## ThO₂ (space group Fm3̄m), [001]–[110] shear strain: +3.6%
r2SCAN meta-GGA results
strain energy Es: 4.490 meV atom⁻¹
shearing stress: 2.729 GPa

## InGaScAlO₆ (space group Cm), (001) in-plane biaxial strain of +1.2%
MACE-MPA-0 (machine-learned potential) results
strain energy Es: 3.069 meV atom⁻¹
mean biaxial stress (tension positive): 3.309 GPa